First-principles data

r2SCAN predicts that LiMgMn2S4 in I-4 (remark: the magnetic order is undecided) has a magnetic moment of 1.12 μ_B/atom.